DFT results

At the WC level, CoAuP in P4/nmm (remark: without LO-TO splitting) shows a highest phonon wavenumber at q = 0 (without LO–TO splitting) of 373 cm^-1.
According to HSE06, SrPbF6 in R-3 (in the SrSnF6 lattice) (remark: without LO-TO splitting) has a highest phonon wavenumber at q = 0 (without LO–TO splitting) of 573 cm^-1.
According to PBEsol, W2HfSi2C5 in P3m1 (remark: without LO-TO splitting) has a highest phonon wavenumber at q = 0 (without LO–TO splitting) of 827 cm^-1.
At the r2SCAN level, BeCu2SnSeS3 in P1 (at a pressure of 10 GPa) (remark: without LO-TO splitting) shows a highest phonon wavenumber at q = 0 (without LO–TO splitting) of 603 cm^-1.
At the SG4 level, Sc2InGaO6 in P-3m1 (uniaxial [0001] strain of -2%) (remark: without LO-TO splitting) shows a highest phonon wavenumber at q = 0 (without LO–TO splitting) of 655 cm^-1.
According to PBEsol, YCo3B2 in P6/mmm (at 20 GPa) (remark: without LO-TO splitting) has a highest phonon wavenumber at q = 0 (without LO–TO splitting) of 711 cm^-1.
According to LDA, In2SnSTe2 in P3m1 (in the In2GeSTe2 lattice) (remark: without LO-TO splitting) has a highest phonon wavenumber at q = 0 (without LO–TO splitting) of 182 cm^-1.
According to PBEsol, TaNb2AsSb2 in Imm2 (remark: without LO-TO splitting) has a highest phonon wavenumber at q = 0 (without LO–TO splitting) of 253 cm^-1.
According to MACE-MPA-0+D3(BJ) (machine-learned potential), InGaS3 in Cmc21 (-2% uniaxial strain along [100]) (remark: without LO-TO splitting) has a highest phonon wavenumber at q = 0 (without LO–TO splitting) of 372 cm^-1.
According to SevenNet-l3i5 (machine-learned potential), VCu3 in Fm-3m (remark: without LO-TO splitting) has a highest phonon wavenumber at q = 0 (without LO–TO splitting) of 256 cm^-1.
According to PBEsol, NbHf5C6 in P-3m1 (remark: without LO-TO splitting) has a highest phonon wavenumber at q = 0 (without LO–TO splitting) of 702 cm^-1.
At the PBEsol level, InAl3P2Sb2 in C2 (remark: without LO-TO splitting) shows a highest phonon wavenumber at q = 0 (without LO–TO splitting) of 421 cm^-1.
At the r2SCAN level, Ba2HfPtO6 in Fm-3m (remark: without LO-TO splitting) shows a highest phonon wavenumber at q = 0 (without LO–TO splitting) of 797 cm^-1.
According to PET-MAD-S 1.6 (machine-learned potential), Na2InGaTe4 in I-42m (remark: without LO-TO splitting) has a highest phonon wavenumber at q = 0 (without LO–TO splitting) of 214 cm^-1.
At the r²SCAN+D3(BJ) level, Sb4Se3 in Pnma (remark: without LO-TO splitting) shows a highest phonon wavenumber at q = 0 (without LO–TO splitting) of 222 cm^-1.
At the HSE03 level, Ga2AlP2As in P-3m1 (at a pressure of 6 GPa) (remark: without LO-TO splitting) shows a highest phonon wavenumber at q = 0 (without LO–TO splitting) of 317 cm^-1.
At the HSE06 level, KNaS in P4/nmm (remark: without LO-TO splitting) shows a highest phonon wavenumber at q = 0 (without LO–TO splitting) of 209 cm^-1.
According to PBEsol, AuZnGa in P-62m (remark: without LO-TO splitting) has a highest phonon wavenumber at q = 0 (without LO–TO splitting) of 195 cm^-1.
At the HSE06 level, TiWVC3 in P3m1 (remark: without LO-TO splitting) shows a highest phonon wavenumber at q = 0 (without LO–TO splitting) of 703 cm^-1.
According to PBEsol, Ti2N in P-3m1 (in the Hf2N lattice) (remark: without LO-TO splitting) has a highest phonon wavenumber at q = 0 (without LO–TO splitting) of 480 cm^-1.
At the PBEsol level, InGaNSb in R3m (remark: without LO-TO splitting) shows a highest phonon wavenumber at q = 0 (without LO–TO splitting) of 605 cm^-1.
At the PBEsol level, Hf3TiO8 in P-43m (remark: without LO-TO splitting) shows a highest phonon wavenumber at q = 0 (without LO–TO splitting) of 733 cm^-1.
According to PBEsol, Pb4SSe2Te in P2/m (-0.8% biaxial strain parallel to (001)) (remark: without LO-TO splitting) has a highest phonon wavenumber at q = 0 (without LO–TO splitting) of 165 cm^-1.
According to r2SCAN, Hg3SeTe2 in I-4m2 (uniaxial [100] strain of -2.25%) (remark: without LO-TO splitting) has a highest phonon wavenumber at q = 0 (without LO–TO splitting) of 150 cm^-1.
According to PET-OMat-S (machine-learned potential), Ga5PAs3Sb in R3m (uniaxial [11-20] strain of +2.25%) (remark: without LO-TO splitting) has a highest phonon wavenumber at q = 0 (without LO–TO splitting) of 335 cm^-1.
At the PBEsol level, VTiSiC3 in P3m1 ([11-20]–[1-100] shear strain: +1.2%) (remark: without LO-TO splitting) shows a highest phonon wavenumber at q = 0 (without LO–TO splitting) of 781 cm^-1.
According to LDA, Ba3AsBr3 in Pm-3m (remark: without LO-TO splitting) has a highest phonon wavenumber at q = 0 (without LO–TO splitting) of 124 cm^-1.
According to HSE06, K2InH5 in P4/mmm (remark: without LO-TO splitting) has a highest phonon wavenumber at q = 0 (without LO–TO splitting) of 1401 cm^-1.
According to r2SCAN, HgCdSSe in P63mc (remark: without LO-TO splitting) has a highest phonon wavenumber at q = 0 (without LO–TO splitting) of 277 cm^-1.
According to PET-OMAD-S+D3(BJ) (machine-learned potential), YTeI in Pmmn (remark: without LO-TO splitting) has a highest phonon wavenumber at q = 0 (without LO–TO splitting) of 191 cm^-1.
According to PBEsol, Zn2PbO4 in Fd-3m (remark: without LO-TO splitting) has a highest phonon wavenumber at q = 0 (without LO–TO splitting) of 592 cm^-1.
According to r2SCAN, MgBe2SeS2 in Cc (uniaxial [001] strain of -2.4%) (remark: without LO-TO splitting) has a highest phonon wavenumber at q = 0 (without LO–TO splitting) of 558 cm^-1.